First-principles data

GGA-PBEsol gives ordered Ta<sub>0.5</sub>Nb<sub>0.5</sub>C (space group #123) (under an applied pressure of 10 GPa) a calculated E<sub>gap</sub> of 0.0 eV.

r²SCAN gives BaSrZr2O6 (space group Fm-3m) (remark: doubtful) a direction-averaged hole mass m<sub>h</sub> (harmonic mean) of 1.277 m₀.

GGA-PBEsol predicts that MnTe (space group I-4m2) (at 6 GPa) has a crystallographic density D<sub>x</sub> of 5.832 g cm⁻³, an average distance from each atom to its closest neighbor of 2.569 Å, a shortest Te–X distance (X in the first shell) of 2.569 Å, a longest center-to-vertex distance in the Te coordination polyhedron of 2.569 Å and a volume change of -11.24 %. In experiments on MnTe (hexagonal, P63/mmc) at ambient pressure, the density is 6 g/cm³ (298 K).

PET-OMat-S (machine-learned potential) gives Mg<sub>3</sub>HgSTe<sub>3</sub> (space group #156) (remark: without LO-TO splitting) a highest-frequency Γ mode without LO–TO splitting of 348 cm^-1.

GGA-PBE gives Ni2AsBr (space group P-6m2) (at 15 GPa) a volume per atom of 15 A^3/atom.

r²SCAN predicts that HfSn3S8 (space group I-42m) has a volume per atom of 22 A^3/atom.

revPBE predicts that Ba<sub>2</sub>HfZrO<sub>6</sub> (space group #225) (remark: doubtful: it includes the strain energy of another functional's geometry) has a formation enthalpy of -3.1 eV atom⁻¹.

BLYP gives Pb2HfTiO6 (space group R3m) a volume per atom of 14 A^3/atom.